According to r2SCAN+rVV10, Cu2ZnSnTe2Se2 (No. 42) has a nearest-neighbour bond length d(Cu–Se) of 2.42 Å, a nearest-neighbour bond length d(Zn–Se) of 2.49 Å, a nearest-neighbour bond length d(Cu–Te) of 2.54 Å and a nearest-neighbour bond length d(Sn–Se) of 2.62 Å.